Computed values

rVV10 gives LaYPtPd (F4̄3m) a volume of 23.8 Å3/atom.